Relaxed structures from a DFT study of interstitial As in MgZn7Se8 (F-43m)

They can include metastable forms and reference structures, such as a clean host or a free molecule. Learned potentials proposed many of the starting structures, and made any amorphous part.

A periodic cell (AsMg4Se32Zn28, net moment 1 μB), relaxed in DD-RSH-CAM with forces of up to 0.11 eV/Å left:
65
Lattice="0 11.4043 0 -11.4043 0 0 0 0 11.4043" pbc="T T T"
Se -4.279 1.356 1.354
Se -10.006 1.46 1.432
Se -7.283 4.268 1.405
Se -1.465 4.271 1.388
Se -10.035 7.149 1.362
Se -4.322 7.194 1.421
Se -7.185 10.006 1.371
Se -1.497 9.957 1.386
Zn -5.826 2.678 2.652
Zn -2.752 5.848 2.749
Zn -8.585 0.026 2.817
Zn -0.056 2.859 2.849
Zn -8.668 5.724 2.835
Zn -5.799 8.58 2.83
Zn -11.365 8.66 2.77
Zn -2.9 11.339 2.831
As -5.032 4.667 3.769
Se -1.384 1.292 4.221
Se -7.21 1.453 4.241
Se -7.371 7.304 4.224
Se -1.389 7.33 4.18
Se -4.321 9.943 4.235
Se -9.998 10.042 4.244
Se -10.044 4.269 4.254
Se -3.09 4.614 5.011
Mg -5.751 0.003 5.674
Zn -8.614 2.88 5.682
Mg -0.164 5.692 5.676
Zn -5.967 5.921 5.67
Zn -8.706 8.633 5.747
Zn -2.895 8.556 5.678
Zn 0 11.351 5.723
Zn -2.524 2.494 5.969
Se -9.976 1.401 7.118
Se -7.18 4.306 7.095
Se -10.052 7.133 7.126
Se -4.329 7.124 7.09
Se -7.182 9.955 7.137
Se -1.47 9.969 7.126
Se -4.3 1.406 7.179
Se -1.286 4.185 7.377
Zn -5.743 2.891 8.521
Zn -8.613 5.716 8.521
Zn -2.901 5.657 8.509
Zn -5.732 8.538 8.515
Zn -8.559 11.39 8.546
Zn -0.054 8.533 8.553
Zn -2.889 11.362 8.574
Zn -11.283 2.75 8.698
Se -7.156 1.448 9.944
Se -4.308 4.258 9.949
Se -1.501 7.116 9.949
Se -7.189 7.152 9.915
Se -9.992 9.953 9.92
Se -4.333 9.956 9.95
Se -1.49 1.417 9.963
Se -9.968 4.305 10.009
Zn -5.751 11.39 11.341
Zn -8.604 2.834 11.379
Zn -2.892 2.853 11.371
Mg -5.773 5.698 11.4
Zn -0.06 5.707 11.369
Zn -8.587 8.55 11.357
Zn -2.899 8.555 11.362
Mg -0.018 11.395 11.389

A periodic cell (AsMg4Se32Zn28, charge -1), relaxed in DD-RSH-CAM:
65
Lattice="0 11.4043 0 -11.4043 0 0 0 0 11.4043" pbc="T T T"
Zn -8.53 2.868 0.06
Se -4.384 7.384 1.208
Se -4.296 1.382 1.387
Se -1.492 4.318 1.402
Se -10.036 7.149 1.369
Se -7.223 10.033 1.358
Se -1.484 9.995 1.383
Se -10.017 1.498 1.45
Se -7.189 4.289 1.476
Zn -2.964 5.95 2.592
Zn -8.609 0.042 2.824
Zn -5.707 2.765 2.839
Zn -8.654 5.725 2.843
Zn -5.813 8.593 2.791
Zn -0.001 8.639 2.772
Zn -2.898 11.364 2.842
Zn -0.101 2.889 2.874
As -4.731 4.747 3.723
Se -1.503 7.312 4.084
Se -7.22 1.457 4.246
Se -7.328 7.279 4.218
Se -4.337 9.95 4.218
Se -10.006 10.015 4.234
Se -1.409 1.315 4.27
Se -10.06 4.284 4.262
Se -3.007 4.553 5.305
Mg -0.436 5.555 5.571
Zn -5.859 5.819 5.57
Zn -8.619 2.893 5.686
Zn -2.92 8.539 5.66
Zn -8.734 8.556 5.727
Zn -11.402 11.345 5.709
Mg -5.781 11.383 5.67
Zn -2.491 2.463 6.146
Se -10.154 7.044 7.012
Se -9.96 1.381 7.124
Se -7.163 4.314 7.072
Se -4.339 7.128 7.103
Se -7.221 9.917 7.116
Se -1.47 9.955 7.106
Se -4.341 1.35 7.207
Se -1.152 4.136 7.554
Zn -8.664 5.714 8.443
Zn -5.752 2.889 8.518
Zn -2.887 5.618 8.468
Zn -5.744 8.538 8.507
Zn -0.038 8.488 8.497
Zn -8.544 11.372 8.546
Zn -2.867 11.359 8.564
Zn -11.174 2.678 8.818
Se -4.306 4.25 9.944
Se -7.238 7.143 9.866
Se -1.491 7.118 9.928
Se -10.002 9.929 9.893
Se -4.36 10.01 9.91
Se -1.483 1.39 10
Se -7.17 1.453 9.958
Se -9.895 4.311 10.067
Zn -8.595 8.54 11.348
Zn -2.85 8.657 11.265
Zn -5.747 0.011 11.363
Zn -2.886 2.861 11.398
Mg -5.786 5.721 11.361
Zn -0.062 5.703 11.368
Mg -11.38 11.391 11.398

A periodic cell (AsMg4Se32Zn28, charge -3), relaxed in DD-RSH-CAM:
65
Lattice="0 11.4043 0 -11.4043 0 0 0 0 11.4043" pbc="T T T"
Zn -5.722 0.018 0.015
Zn -2.875 2.886 0.017
Zn -0.016 5.699 0.054
Mg -5.756 5.674 0.359
Se -7.506 3.928 0.968
Se -4.092 7.422 1.295
Se -10.058 1.395 1.433
Se -4.299 1.45 1.432
Se -9.936 7.101 1.441
Se -7.131 9.978 1.418
Se -1.495 4.325 1.464
Se -1.405 10.007 1.483
Zn -5.792 3.043 2.738
Zn -8.236 5.671 2.748
Zn -8.552 0.017 2.821
Zn -11.4 2.93 2.84
Zn -2.866 0.045 2.875
Zn -5.744 8.413 2.898
Zn -0.013 8.486 2.853
As -5.81 5.428 2.991
Zn -3.224 5.613 2.953
Se -7.14 1.477 4.194
Se -9.881 4.321 4.178
Se -1.516 7.115 4.215
Se -10.05 10.037 4.23
Se -1.305 1.374 4.267
Se -4.247 9.972 4.25
Se -7.362 7.51 4.516
Se -3.85 3.873 4.634
Zn -5.601 5.621 5.409
Zn -8.52 2.901 5.645
Mg -11.369 5.736 5.632
Mg -5.654 0.086 5.669
Zn -2.856 8.542 5.689
Zn -11.383 11.384 5.714
Zn -8.699 8.838 5.861
Zn -2.486 2.633 6.001
Se -9.957 1.444 7.104
Se -7.081 4.327 7.063
Se -4.297 7.092 7.07
Se -1.421 9.974 7.14
Se -9.961 7.181 7.17
Se -7.075 10.049 7.196
Se -4.224 1.433 7.253
Se -1.322 4.345 7.25
Zn -8.496 5.714 8.537
Zn -5.71 8.485 8.536
Zn -8.552 11.394 8.521
Zn -11.394 2.835 8.551
Zn -5.699 2.938 8.563
Zn -2.903 5.715 8.568
Zn -0.013 8.52 8.558
Zn -2.859 11.373 8.584
Se -7.11 1.367 9.872
Se -10.066 4.333 9.882
Se -9.952 9.946 9.931
Se -4.314 10.001 9.937
Se -1.461 1.457 9.956
Se -4.301 4.328 10.029
Se -7.103 7.107 10.008
Se -1.417 7.138 9.977
Zn -8.848 2.592 11.077
Zn -2.744 8.727 11.304
Zn -8.543 8.53 11.401
Mg -0.024 11.373 11.372

A periodic cell (AsMg4Se32Zn28, charge +1), relaxed in HSE06:
65
Lattice="0 11.4043 0 -11.4043 0 0 0 0 11.4043" pbc="T T T"
Zn -2.897 8.522 0.001
Mg -5.748 5.661 0.074
Se -4.012 1.263 1.287
Se -10.061 1.424 1.444
Se -7.559 4.313 1.374
Se -1.398 4.3 1.406
Se -10.046 7.217 1.398
Se -1.455 9.886 1.438
Se -7.129 9.974 1.427
Se -4.273 7.136 1.493
Zn -8.693 11.303 2.735
Zn -2.68 5.851 2.819
Zn -4.581 2.853 2.86
Zn -0.041 2.862 2.878
Zn -8.774 5.848 2.92
Zn -11.388 8.613 2.873
Zn -5.719 8.554 2.878
Zn -2.747 11.29 2.904
As -6.704 3.535 3.502
Se -7.508 1.395 4.321
Se -1.4 1.39 4.309
Se -10.065 4.284 4.298
Se -7.146 7.115 4.273
Se -1.42 7.288 4.288
Se -9.968 9.968 4.32
Se -4.284 9.975 4.256
Se -3.801 4.457 4.51
Mg -5.735 0.062 5.676
Zn -5.714 5.639 5.66
Zn -8.532 8.543 5.736
Zn -2.915 8.57 5.741
Zn -0.004 11.365 5.747
Mg -0.072 5.763 5.766
Zn -2.662 2.786 5.885
Zn -8.764 2.907 5.86
Se -7.143 4.261 7.134
Se -4.326 7.113 7.127
Se -1.456 9.965 7.147
Se -10.043 1.381 7.224
Se -4.27 1.476 7.158
Se -9.938 7.173 7.186
Se -7.142 9.973 7.152
Se -1.408 4.284 7.295
Zn -2.895 11.385 8.541
Zn -11.385 2.861 8.622
Zn -5.717 2.861 8.574
Zn -8.533 5.721 8.559
Zn -2.915 5.722 8.588
Zn -5.711 8.546 8.558
Zn -0.018 8.548 8.566
Zn -8.549 11.371 8.572
Se -1.458 1.432 9.895
Se -9.951 9.935 9.948
Se -7.128 1.413 9.987
Se -4.283 4.241 9.996
Se -9.974 4.309 9.977
Se -7.145 7.145 9.98
Se -1.458 7.134 9.978
Se -4.296 9.969 9.984
Zn -8.712 2.708 11.305
Zn -2.748 2.886 11.314
Zn -0.004 5.735 11.382
Zn -8.549 8.556 11.387
Zn -5.733 11.381 11.399
Mg -0.065 11.359 11.366

A periodic cell (AsMg4Se32Zn28, charge +1), relaxed in DD-RSH-CAM with forces of up to 0.11 eV/Å left:
65
Lattice="0 11.4043 0 -11.4043 0 0 0 0 11.4043" pbc="T T T"
Zn -2.903 8.518 -0.001
Mg -5.752 5.654 0.08
Se -4.019 1.261 1.284
Se -10.078 1.416 1.436
Se -7.543 4.303 1.38
Se -1.407 4.296 1.406
Se -10.044 7.212 1.398
Se -1.449 9.886 1.427
Se -7.13 9.971 1.425
Se -4.285 7.125 1.49
Zn -8.693 11.307 2.728
Zn -2.674 5.861 2.821
Zn -4.546 2.866 2.871
Zn -0.047 2.862 2.878
Zn -8.771 5.839 2.924
Zn -11.379 8.617 2.873
Zn -5.72 8.555 2.878
Zn -2.749 11.284 2.897
As -6.696 3.537 3.504
Se -7.494 1.401 4.309
Se -1.409 1.389 4.306
Se -10.08 4.29 4.305
Se -7.146 7.114 4.271
Se -1.409 7.293 4.298
Se -9.961 9.975 4.323
Se -4.294 9.984 4.262
Se -3.788 4.474 4.525
Mg -5.739 0.069 5.667
Zn -5.718 5.637 5.657
Zn -8.529 8.543 5.736
Zn -2.922 8.572 5.742
Zn -0.006 11.366 5.746
Mg -0.076 5.767 5.768
Zn -2.657 2.789 5.895
Zn -8.761 2.911 5.851
Se -4.282 1.472 7.148
Se -7.142 4.259 7.133
Se -4.333 7.111 7.126
Se -7.132 9.984 7.141
Se -1.458 9.963 7.146
Se -10.04 1.381 7.218
Se -9.944 7.167 7.181
Se -1.397 4.295 7.3
Zn -2.902 11.383 8.537
Zn -11.377 2.861 8.625
Zn -5.718 2.862 8.575
Zn -8.53 5.721 8.558
Zn -2.922 5.723 8.589
Zn -5.713 8.546 8.558
Zn -0.019 8.548 8.567
Zn -8.548 11.371 8.569
Se -1.453 1.421 9.895
Se -7.129 1.412 9.986
Se -4.294 4.245 10.006
Se -9.967 4.311 9.983
Se -7.136 7.135 9.989
Se -1.46 7.132 9.978
Se -9.955 9.939 9.953
Se -4.299 9.97 9.985
Zn -8.711 2.702 11.309
Zn -2.75 2.88 11.307
Zn -0.007 5.734 11.383
Zn -8.549 8.553 11.386
Zn -5.736 11.383 11.4
Mg -0.068 11.354 11.36

A periodic cell (AsMg4Se32Zn28, charge +2, atomic moments summing to 0.6 μB), relaxed in r2SCAN with forces of up to 0.11 eV/Å left:
65
Lattice="0 11.4043 0 -11.4043 0 0 0 0 11.4043" pbc="T T T"
Mg -0.009 0.005 0.039
Zn -2.816 8.577 0.001
Se -1.602 4.407 1.304
Se -9.672 1.449 1.379
Se -4.288 1.421 1.415
Se -7.048 4.277 1.442
Se -9.962 7.155 1.423
Se -4.238 7.212 1.445
Se -7.059 9.917 1.389
Se -1.434 9.952 1.494
Zn -8.397 5.82 2.711
Zn -3.024 11.244 2.792
Zn -5.669 2.847 2.876
Zn -1.172 2.812 2.895
Zn -2.936 5.804 2.887
Zn -11.397 8.539 2.88
Zn -5.707 8.506 2.87
Zn -8.361 11.251 2.889
As -10.325 2.089 3.622
Se -7.085 1.438 4.274
Se -9.673 4.33 4.267
Se -4.291 4.309 4.295
Se -7.13 7.141 4.312
Se -1.429 7.138 4.25
Se -4.277 9.851 4.296
Se -9.959 9.986 4.272
Se -1.816 1.216 4.508
Zn -5.689 5.742 5.735
Mg -0.006 5.678 5.711
Zn -2.811 8.519 5.731
Zn -8.559 8.564 5.74
Zn -11.364 11.347 5.778
Mg -5.669 11.362 5.754
Zn -8.358 2.818 5.867
Zn -3.026 2.938 5.879
Se -9.96 1.445 7.135
Se -9.954 7.144 7.148
Se -4.25 7.14 7.148
Se -1.437 4.231 7.172
Se -7.063 4.325 7.201
Se -7.164 9.939 7.186
Se -1.411 9.959 7.159
Se -4.276 1.42 7.261
Zn -11.401 2.841 8.577
Zn -5.711 2.841 8.604
Zn -8.545 5.746 8.562
Zn -2.817 5.725 8.552
Zn -11.379 8.543 8.579
Zn -5.684 8.556 8.569
Zn -8.565 11.377 8.56
Zn -2.811 11.392 8.596
Se -4.243 4.268 9.902
Se -7.152 7.175 9.945
Se -7.128 1.401 9.977
Se -1.432 1.467 9.98
Se -9.96 4.292 9.962
Se -1.401 7.131 9.996
Se -9.955 9.969 9.98
Se -4.249 9.975 9.98
Zn -2.946 2.825 11.315
Zn -8.39 3.009 11.296
Zn -11.321 5.745 11.374
Mg -5.64 5.753 11.364
Zn -8.543 8.558 11.374
Zn -5.682 11.388 11.38

A periodic cell (AsMg4Se32Zn28, atomic moments summing to 0.6 μB), relaxed in r2SCAN with forces of up to 0.16 eV/Å left:
65
Lattice="0 11.4043 0 -11.4043 0 0 0 0 11.4043" pbc="T T T"
Mg -11.351 0.004 0.027
Zn -8.492 2.878 0.03
Mg -5.531 5.69 0.016
Zn -11.149 5.909 0.046
Zn -2.808 8.557 0.032
Se -2.676 4.583 0.707
Se -4.328 1.277 1.483
Se -9.889 1.462 1.476
Se -7.07 4.273 1.453
Se -9.739 7.3 1.48
Se -4.277 7.306 1.527
Se -1.39 9.946 1.474
Se -7.106 10.035 1.466
As -0.687 4.674 1.919
Zn -8.521 0.026 2.885
Zn -5.657 2.864 2.853
Zn -8.443 5.729 2.875
Zn -11.308 8.586 2.869
Zn -5.716 8.648 2.913
Zn -2.801 11.343 2.882
Zn -11.298 2.711 3.018
Zn -2.904 5.84 2.967
Se -1.407 1.369 4.343
Se -7.108 1.471 4.261
Se -9.815 4.255 4.291
Se -4.235 4.276 4.312
Se -7.068 7.166 4.327
Se -1.378 7.221 4.291
Se -9.917 10.003 4.323
Se -4.199 9.956 4.305
Zn -8.504 2.833 5.73
Zn -2.81 2.852 5.738
Mg -11.325 5.7 5.705
Zn -5.654 5.709 5.732
Zn -2.811 8.565 5.749
Mg -5.686 11.397 5.714
Zn -8.523 8.55 5.75
Zn -11.358 11.389 5.758
Se -4.205 1.421 7.144
Se -7.133 4.297 7.103
Se -4.211 7.12 7.15
Se -9.945 1.444 7.163
Se -1.393 4.254 7.161
Se -9.91 7.161 7.203
Se -7.119 9.943 7.191
Se -1.37 9.958 7.154
Zn -5.811 2.748 8.411
Zn -2.815 11.362 8.536
Zn -11.367 2.886 8.586
Zn -8.496 5.721 8.59
Zn -2.8 5.667 8.583
Zn -11.374 8.539 8.595
Zn -5.656 8.529 8.56
Zn -8.543 11.38 8.566
Se -4.397 4.178 9.71
Se -1.42 1.412 9.925
Se -7.127 1.403 9.982
Se -9.924 4.305 10.013
Se -7.065 7.143 9.978
Se -1.368 7.13 10.014
Se -9.908 9.941 9.967
Se -4.232 9.969 9.979
Zn -3.184 2.478 11.148
Zn -8.405 8.627 11.373
Zn -5.709 11.349 11.383
